When gas-phase CHFBr2 fragmenting into CHFBr and atomic bromine is calculated with ωB97M-V//ωB97X-D3(BJ) (remark: not checked against measurements), the bond dissociation energy at 0 K is 2.72 eV. When an N atom (bonded to 2 C and Al; one of 3 alike) of gaseous tris(dimethylamido)aluminium (Al(NMe2)3) (isolated molecule) is calculated with r2SCAN on r2SCAN+rVV10 geometries, the Bader charge of N (ground state) is -1.55 e and the Bader charge of N (with the core hole, counting its charge) is -1.31 e.